HSE06 gives an O vacancy next to a Zn dopant on a Ga site in β-Ga2O3 (No. 12) (charge 0, spin 1/2, on the O site with 3 Ga at a mean 1.91 Å and the Ga site with 6 O at a mean 2.00 Å, about C1 symmetry, nucleus: O with 4 Ga at 1.88 to 2.07 Å, 1.88 Å from the atom with the most spin) (remark: this charge is never the stable one) a smallest-magnitude principal value of the ¹⁷O hyperfine tensor of -29.5 MHz, a principal component of A(¹⁷O) with the second-largest magnitude of -29.8 MHz, a largest-magnitude principal value of the ¹⁷O hyperfine tensor of -49.7 MHz and an A_iso^core(¹⁷O) of 4.84 MHz.

r2SCAN+rVV10 gives a pair of identically oriented GaSe monolayers undergoing interlayer slip from AbbA BccB to AbbA CaaC stacking (at -4% biaxial strain, sites lettered from the bottom, anions in capitals) (remark: not checked against measurements) a Frenkel-Kontorova shear soliton energy of 0.681 eV/nm, a tensile domain wall energy (Frenkel-Kontorova model) of 1.137 eV/nm and a width of a tensile stacking boundary according to the Frenkel-Kontorova model of 8.78 nm.

LAK with a full core hole on r2SCAN geometries gives an O atom (neighbours Ga at 1.81 Å (which has 4 O), In at 2.07 Å (5 O), In at 2.13 Å (6 O); 3.73 Å from the defect) at an O vacancy (charge 0; the missing O was bonded to 2 In, 1 Ga and 1 Zn; nearest metals Ga at 1.5 Å, In at 2.1 Å, In at 2.6 Å, Zn at 2.9 Å and Zn at 3.0 Å) in amorphous oxide with a metal composition of In:Ga:Zn = 3:2:1 (remark: such values missed their lab check; a learned potential made the glass) an O K-edge absorption onset shift relative to the same atom without the defect of -0.28 eV and an O K-edge XAS centroid shift vs. the same atom in the defect-free structure of 0.21 eV.

RPBE//r2SCAN+rVV10 predicts that the reaction Cu(py)* + pyridine(g) → Cu(py)2* (py = pyridine) at a top Cu atom (originally bonded to 3 I) on CuI(110) surface (1.52 nm² cell) (remark: not checked against measurements; a state may be metastable; crowded by its periodic images; includes a rearrangement of the surface) has a reaction energy for uptake of the ligand of 0.12 eV.

PBEsol gives the band of the Al-O stretch of O bonded to Al and Hf (mixed with the Hf-O stretch of O bonded to Al and Hf; one mode per cell) at the reacting site after the step O-H* + HfCl4 → O-HfCl3* + HCl on AlN(10-10) surface with each top-layer Al capped by one OH and each top-layer N by one H (0.9 nm² cell) (remark: not checked against measurements; the product may have lower forms) an IR intensity per cell from the dynamic dipole normal to the surface of 170 km/mol.

DD-PBE0 predicts that hydrogen-occupied oxygen vacancy (one H) in a-In-Hf-Zn-O, metal atomic ratio In:Hf:Zn = 3:1:2 (12 sampled sites that can trap electrons, Fermi level at the conduction band minimum) (remark: a learned potential made the glass; not checked against measurements) has a fraction of sites where charge state +1 has the lowest formation energy of 58 % and a fraction of sites where charge state -1 has the lowest formation energy of 42 %.

binary-encounter-Bethe (BEB) theory on G0W0 levels//ωB97X-D3(BJ) gives gaseous SnMe3(tBu) (name: (tert-butyl)trimethyltin) (remark: not checked against measurements) a total electron impact ionisation cross-section at 10 eV of 0.210 Å², a total electron impact ionisation cross-section at 12 eV of 1.22 Å², a total electron impact ionisation cross-section at 15 eV of 3.91 Å², a total electron impact ionisation cross-section at 20 eV of 10.3 Å², a total electron impact ionisation cross-section at 30 eV of 18.9 Å² and a total electron impact ionisation cross-section at 50 eV of 25.3 Å².

PBEsol ΔSCF on r2SCAN+rVV10 geometries gives a surface F atom (bonded to 3 Hf; 3.5 Å below the adsorbate-free surface's top heavy atom; one of 2 alike) beside intact adsorbed AlEt3 on fluorinated monoclinic HfO2(-111), with 18.3 F per nm² (coverage 0.76 per nm²) (remark: its lab check passed, but had no case like this; the surface is metastable, as it has a lower form; partly dissociated, with a bond stretched by over 18%; a bond of the surface opens) a binding energy Eb of the fluorine 1s level with respect to the vacuum level of the surface without adsorbates (calibrated to one measured line) of 692.68 eV.